First-principles data

According to DFT (r2SCAN), Mg on Si's site next to P on C's site in 4H-SiC (space group P63mc) (4H polytype, charge +1, nearly C3v symmetry, atom: the defect's Mg, with 4 C and 1 P as neighbours) (remark: the ground state's spin is unsure) has an on-site force constant (stiffest axis, with all other atoms held) of 13.7 eV/Å², an on-site force constant (middle axis, with all other atoms held) of 12.1 eV/Å² and an on-site force constant (softest axis, with all other atoms held) of 11.4 eV/Å².
At the DFT (r2SCAN) level, an aluminum substitutional next to an interstitial oxygen atom (Al$_{Ge}$–O$_{i}$) in diamond-cubic Ge (space group Fd$\bar{3}$m, no. 227) (at the measured lattice, charge -1, Cs symmetry, atom: the defect's Al, with 1 O and 3 Ge as neighbours) shows an on-site force constant (stiffest axis, with all other atoms held) of 28.5 eV/Å², an on-site force constant (middle axis, with all other atoms held) of 11.9 eV/Å² and an on-site force constant (softest axis, with all other atoms held) of 11.9 eV/Å².
At the DFT (r2SCAN) level, a silicon-on-lanthanum substitution (Si$_{La}$) in hexagonal La$_{2}$O$_{3}$ (space group P$\bar{3}$m1, no. 164) (charge -1, Cs symmetry, atom: the defect's Si, with 3 O as neighbours) (remark: the structure may be metastable in r2SCAN) shows an on-site force constant (stiffest axis, with all other atoms held) of 23.5 eV/Å², an on-site force constant (middle axis, with all other atoms held) of 21.8 eV/Å² and an on-site force constant (softest axis, with all other atoms held) of 13.3 eV/Å².
According to DFT (r2SCAN), a chlorine-on-tellurium substitution (Cl$_{Te}$) in sphalerite ZnTe (charge +1, C3v symmetry, atom: the defect's Cl, with 3 Zn as neighbours) has an on-site force constant (stiffest axis, with all other atoms held) of 2.00 eV/Å², an on-site force constant (middle axis, with all other atoms held) of 1.97 eV/Å² and an on-site force constant (softest axis, with all other atoms held) of 1.46 eV/Å².
According to DFT (r2SCAN), a boron-on-gallium substitution next to interstitial nitrogen (B$_{Ga}$–N$_{i}$) in hexagonal GaN (charge +1, Cs symmetry, atom: the defect's B, with 4 N as neighbours) has an on-site force constant (stiffest axis, with all other atoms held) of 20.1 eV/Å², an on-site force constant (middle axis, with all other atoms held) of 18.6 eV/Å² and an on-site force constant (softest axis, with all other atoms held) of 16.3 eV/Å².
At the DFT (r2SCAN) level, Al on Zr's site next to N on O's site in HfZrO4 (space group Pc) (polar orthorhombic phase, Hf and Zr in alternate (001) planes, charge +1, at a 3-fold site of O, C1 symmetry, atom: the defect's Al, with 4 O and 1 N as neighbours) shows an on-site force constant (stiffest axis, with all other atoms held) of 27.9 eV/Å², an on-site force constant (middle axis, with all other atoms held) of 17.5 eV/Å² and an on-site force constant (softest axis, with all other atoms held) of 9.11 eV/Å².
At the DFT (r2SCAN) level, C on O's site next to Si on Zr's site in monoclinic ZrO2 (space group P21/c) (charge -2, at a 4-fold site of O, C1 symmetry, atom: the defect's Si, with 3 O and 1 C as neighbours) (remark: the structure may be metastable in r2SCAN) shows an on-site force constant (stiffest axis, with all other atoms held) of 35.5 eV/Å², an on-site force constant (middle axis, with all other atoms held) of 34.5 eV/Å² and an on-site force constant (softest axis, with all other atoms held) of 26.1 eV/Å².
According to DFT (r2SCAN), a germanium-on-indium substitution next to a silicon-on-indium substitution (Ge$_{In}$–Si$_{In}$) in bixbyite In$_{2}$O$_{3}$ (charge +2, C1 symmetry, atom: the defect's Si, with 4 O as neighbours) has an on-site force constant (stiffest axis, with all other atoms held) of 34.6 eV/Å², an on-site force constant (middle axis, with all other atoms held) of 32.5 eV/Å² and an on-site force constant (softest axis, with all other atoms held) of 29.6 eV/Å².
According to DFT (r2SCAN), an aluminum-on-yttrium substitution next to interstitial oxygen (Al$_{Y}$–O$_{i}$) in bixbyite Y$_{2}$O$_{3}$ (charge 0, C1 symmetry, atom: the defect's Al, with 5 O as neighbours) has an on-site force constant (stiffest axis, with all other atoms held) of 19.6 eV/Å², an on-site force constant (middle axis, with all other atoms held) of 17.4 eV/Å² and an on-site force constant (softest axis, with all other atoms held) of 11.0 eV/Å².
According to DFT (r2SCAN), a fluorine-on-sulfur substitution next to an oxygen-on-sulfur substitution (F$_{S}$–O$_{S}$) in molybdenite (MoS$_{2}$) (space group P6$_{3}$/mmc, no. 194) (2H polytype, at the measured lattice, charge -1, Cs symmetry, atom: the defect's F, with 2 Mo and 1 O as neighbours) has an on-site force constant (stiffest axis, with all other atoms held) of 10.9 eV/Å², an on-site force constant (middle axis, with all other atoms held) of 6.61 eV/Å² and an on-site force constant (softest axis, with all other atoms held) of 4.24 eV/Å².
According to DFT (r2SCAN), a phosphorus-on-germanium substitution next to an yttrium-on-germanium substitution (P$_{Ge}$–Y$_{Ge}$) in quartz-type GeO$_{2}$ (charge 0, C1 symmetry, atom: the defect's P, with 4 O as neighbours) has an on-site force constant (stiffest axis, with all other atoms held) of 77.7 eV/Å², an on-site force constant (middle axis, with all other atoms held) of 57.4 eV/Å² and an on-site force constant (softest axis, with all other atoms held) of 54.8 eV/Å².
At the DFT (r2SCAN) level, interstitial oxygen next to interstitial oxygen (O$_{i}$–O$_{i}$) in ferroelectric orthorhombic HfO$_{2}$ (charge -4, at a 3-fold site of O, C1 symmetry, atom: the defect's O with the shorter distance to its nearest Hf, with 3 Hf and 4 O as neighbours) shows an on-site force constant (stiffest axis, with all other atoms held) of 28.3 eV/Å², an on-site force constant (middle axis, with all other atoms held) of 18.0 eV/Å² and an on-site force constant (softest axis, with all other atoms held) of 10.3 eV/Å².